{"compound": "bare W(110) slab", "system": "bis(cyclopentadienyl)cobalt adsorbed, 1.13 nm² cell", "method": "r2SCAN+rVV10", "remark": "the adsorbed molecule has a nearly broken bond", "closest Co···W contact, Co of the molecule to W of the surface [Å]": 2.51, "closest C···W contact, C of the molecule to W of the surface [Å]": 2.20, "maximum Co-C bond strain in the molecule on adsorption [%]": 109, "total Bader charge of the adsorbed molecule [e]": -1.59}